Formula  Space group  Theory  Result
B2 ScCu  Pm-3m, cubic  r2SCAN with the RPA's correction  mean energy of a set of vacancies with the RPA's correction 1.60 eV
SnTe  P41212, tetragonal  rev-vdW-DF2  net magnetic moment 0.00 μB/atom